Calculated properties

Li$_2$TaNbO$_6$ (R3), lithium vacancy hopping, ion charge: 1, path: the easiest that leads in all three directions by r²SCAN on a learned potential's paths → migration barrier E$_m$ for 3D percolation 1.32 eV
Be$_2$Ge$_2$AsP$_3$ (C2), beryllium diffusing interstitially, ion charge: 2, path: the easiest that leads in all three directions by r²SCAN on a learned potential's paths → migration barrier E$_m$ for 3D percolation 0.62 eV
Rb$_6$Cl$_5$ (C2/m), chlorine vacancy hopping, ion charge: -1, path: the easiest that leads in all three directions by r²SCAN+rVV10 on a learned potential's paths → migration barrier E$_m$ for 3D percolation 1.07 eV
TaB$_2$ (I4$_1$/amd), boron vacancy hopping, path: the easiest that leads in all three directions by r²SCAN on a learned potential's paths → migration barrier E$_m$ for 3D percolation 1.48 eV
FeB (Cmcm), B migration by the interstitial mechanism, path: the easiest that leads in all three directions by r²SCAN on a learned potential's paths → migration barrier E$_m$ for 3D percolation 1.95 eV
ζ-Fe2N-type W$_2$C, tungsten vacancy hopping, path: the easiest that leads in all three directions by r²SCAN on a learned potential's paths → migration barrier E$_m$ for 3D percolation 3.16 eV
SrHfO$_3$ (Pnma), oxygen vacancy hopping, ion charge: -2, path: the easiest that leads in all three directions by r²SCAN on a learned potential's paths → migration barrier E$_m$ for 3D percolation 0.71 eV
CuAu-ordered CuAlSe$_2$, copper diffusing interstitially, ion charge: 1, path: the easiest that leads in all three directions by r²SCAN+rVV10 on a learned potential's paths → migration barrier E$_m$ for 3D percolation 0.51 eV